1. amorphous Ga-Zn oxide (Ga:Zn = 2:1), Ga atom (bonded to 4 O; 3.62 Å from the defect) at an O vacancy (charge 0; the missing O was bonded to 2 Ga and 1 Zn; nearest metals Ga at 1.6 Å, Zn at 1.8 Å, Ga at 2.3 Å, Ga at 2.5 Å and Zn at 3.4 Å): HSE06 on r²SCAN geometries (remark: such values missed their lab check; a learned potential made the glass) quadrupole coupling C_Q of ⁷¹Ga 21.9 MHz
2. amorphous In-Ga-Zn oxide (In:Ga:Zn = 2:1:3), Ga atom (bonded to 4 O; 3.94 Å from the defect) at interstitial H (charge -1; as H on metal; nearest metals Zn at 1.7 Å, Zn at 1.9 Å, Zn at 2.5 Å, Zn at 2.8 Å and Zn at 3.1 Å): DFT (r2SCAN) (remark: such values missed their lab check; a learned potential made the glass; usually not the lowest form at this charge; includes a lasting rearrangement of the glass) quadrupole coupling C_Q of ⁷¹Ga 4.2 MHz, field-gradient asymmetry η 0.65
3. amorphous Ga-Zn oxide (Ga:Zn = 1:5), Ga atom (with a share of the trapped electrons; neighbours O at 1.87, 1.90 and 1.94 Å; nearest metal Ga at 2.51 Å; 1.76 Å from the defect) at an O vacancy (charge 0; the missing O was bonded to 2 Ga and 1 Zn; nearest metals Ga at 1.6 Å, Ga at 1.8 Å, Zn at 2.5 Å, Zn at 3.0 Å and Zn at 3.4 Å): HSE06 on r²SCAN geometries (remark: such values missed their lab check; a learned potential made the glass) quadrupole coupling C_Q of ⁷¹Ga -14.1 MHz, field-gradient asymmetry η 0.27
4. amorphous In-Ga oxide (In:Ga = 1:2), Ga atom (bonded to 4 O; to 5 O without the defect; 2.52 Å from the defect) at interstitial H (charge -1; as a hydroxyl; nearest metals Ga at 2.5 Å, Ga at 2.5 Å, Ga at 2.5 Å, Ga at 2.6 Å and In at 2.8 Å): LAK on r²SCAN geometries (remark: such values missed their lab check; a learned potential made the glass; metals trap two of the electrons, and in HSE06 such forms are almost never as stable as charge +1; includes a lasting rearrangement of the glass) quadrupole coupling C_Q of ⁷¹Ga -15.0 MHz
5. gallium zinc oxide (amorphous, 5 Ga per 1 Zn), Ga atom (bonded to 5 O at 1.85 to 2.05 Å), pristine, quenched model 8: DFT (r2SCAN) (remark: such values missed their lab check; a learned potential made the glass) quadrupole coupling C_Q of ⁷¹Ga 4.7 MHz, field-gradient asymmetry η 0.21
6. indium gallium oxide (amorphous, 1 In per 5 Ga), Ga atom (bonded to 5 O at 1.87 to 2.10 Å), pristine, quenched model 7: DFT (r2SCAN) (remark: such values missed their lab check; a learned potential made the glass) quadrupole coupling C_Q of ⁷¹Ga 20.9 MHz, field-gradient asymmetry η 0.19
7. a-InGaZnO (In:Ga:Zn = 2:3:1), Ga atom (bonded to 4 O at 1.80 to 1.98 Å), pristine, quenched model 6: HSE06 on r²SCAN geometries (remark: such values missed their lab check; a learned potential made the glass) quadrupole coupling C_Q of ⁷¹Ga 25.7 MHz
8. indium gallium oxide (amorphous, 1 In per 1 Ga), Ga atom (bonded to 6 O; 3.33 Å from the defect) at interstitial H (charge +1; as a hydroxyl; nearest metals Ga at 2.4 Å, In at 2.6 Å, In at 2.6 Å, In at 2.7 Å and In at 2.9 Å): LAK on r²SCAN geometries (remark: such values missed their lab check; a learned potential made the glass) quadrupole coupling C_Q of ⁷¹Ga 19.1 MHz